Within vdW-DF-cx, TlLuSe2 [P63/mmc] is found to have a magnetization M of 0.00 μ_B/atom.

Within DFT-r2SCAN, ScCu5S4 [Pm] is found to have a magnetization M of 0.00 μ_B/atom.

MnCuLiS2 [Pccm] was studied in DFT-r2SCAN, where its magnetization M equals 0.00 μ_B/atom.

Within DFT-r2SCAN, KBrO4 [I41/a] is found to have a magnetization M of 0.00 μ_B/atom.

PbNi2Y2 [P4/mbm] was studied in DFT-r2SCAN, where its magnetization M equals 0.00 μ_B/atom.

Within DFT-r2SCAN, Re4W2B3 [Pbcn] is found to have a magnetization M of 0.00 μ_B/atom.

Lu2TeI2 [R-3m] was studied in r2SCAN+rVV10, where its magnetization M equals 0.00 μ_B/atom.

MnCo2 [P-3m1] was studied in DFT-r2SCAN, where its magnetization M equals 2.41 μ_B/atom.

Pd2CoFe5 [R-3m] was studied in DFT-r2SCAN, where its magnetization M equals 2.23 μ_B/atom.

Within r2SCAN+rVV10, BeCuRb2Cl6 [Pc] is found to have a magnetization M of 0.00 μ_B/atom.

Within optB86b-vdW, RbSbSe3 [C2/m] is found to have a magnetization M of 0.00 μ_B/atom.

Pb2BaF6 [I4/mmm] was studied in PBE0, where its magnetization M equals 0.00 μ_B/atom.

CaMgFeF6 [P312] was studied in DFT-r2SCAN (remark: the magnetic order is undecided), where its magnetization M equals 0.44 μ_B/atom.

UFeAl [Cmcm] was studied in DFT-r2SCAN, where its magnetization M equals 0.11 μ_B/atom.

Within DFT-r2SCAN, LuTl3 [Pm-3m] is found to have a magnetization M of 0.00 μ_B/atom.

Within DFT-r2SCAN, InPtEu [Pnma] is found to have a magnetization M of 2.32 μ_B/atom.

Within r2SCAN+rVV10, BiMg7 [P-6m2] is found to have a magnetization M of 0.00 μ_B/atom.

K3VO8C [Cm] was studied in DFT-r2SCAN, where its magnetization M equals 0.00 μ_B/atom.

Within r2SCAN+U, K3CoO4 [C2/m] is found to have a magnetization M of 0.00 μ_B/atom.

RhSbAs [Pmn21] was studied in r2SCAN+rVV10, where its magnetization M equals 0.00 μ_B/atom.

MnCu2F6 [P21/c] was studied in DFT-r2SCAN, where its magnetization M equals 0.33 μ_B/atom.

Within r2SCAN+D4, Br2N2H6 [C2/m] is found to have a magnetization M of 0.00 μ_B/atom.

Mn2SnO4 [Fd-3m] was studied in r2SCAN+U, where its magnetization M equals 0.00 μ_B/atom. Experiment gives it a saturation moment per atom of 0.05 μB (spinel).

BiAuCa2 [P21/m] was studied in r2SCAN+rVV10, where its magnetization M equals 0.00 μ_B/atom.

Within r2SCAN+U, MnTbO4 [I41/amd] (remark: 4f moments left out) is found to have a magnetization M of 0.00 μ_B/atom.

Within DFT-PBE, Tb3W2B10 [P6/mmm] (remark: 4f moments left out) is found to have a magnetization M of 0.00 μ_B/atom.

CrWCl6F [P42/mmc] was studied in r2SCAN+U, where its magnetization M equals 0.00 μ_B/atom.

Within DFT-PBE, GdCsO2 [P63/mmc] is found to have a magnetization M of 0.00 μ_B/atom.

Within DFT-r2SCAN, La2Pt2Sn [Cmcm] is found to have a magnetization M of 0.00 μ_B/atom.

Within DFT-PBE, LiSrAuGe [F-43m] is found to have a magnetization M of 0.00 μ_B/atom.

ordered Mg0.8Cd0.2S [I-4m2] was studied in r2SCANh, where its magnetization M equals 0.00 μ_B/atom.

Within DFT-r2SCAN, GaZnCo2 [I4/mmm] is found to have a magnetization M of 0.00 μ_B/atom.